| compound | symmetry | system | theory | remark | result |
|---|---|---|---|---|---|
| Ta8W | I4/mmm | neutral W-on-Ta antisite (14-fold site), 27-atom cell | HSE | - | density of states within about 0.4 eV of the Fermi level 0.948 states/eV per atom |
| VNi3 | Pmmn | - | DFT-LDA | - | density of states within about 0.2 eV of the Fermi level 0.842 states/eV per atom |
| NiSbTe | P2₁3, No. 198 | - | HSE | - | density of states within about 0.4 eV of the Fermi level 0.399 states/eV per atom |
| VIrO₅ | C2/c, No. 15 | neutral Ir vacancy, simulation box of 28 atoms | r²SCAN | doubtful | net spin moment of the cell 2.926 μB |
| TaOI₂ | - | neutral I vacancy (site 1 of 2) in a sheet, simulation box of 32 atoms | HSE | doubtful | work function 3.59 eV |
| Sc₄P₃N | Pm3̄m, No. 221 | - | GGA-PBEsol | - | energy of formation -1.41 eV per atom |
| W4Mo2C3 | Cm | (010) surface, 18.0 Å film | r2SCAN+rVV10 | - | work function 4.64 eV |
| Fe₅Co₃ | I4/mmm, No. 139 | (100) surface, t_film = 7.9 Å | WC | - | net moment 2.35 μB per atom |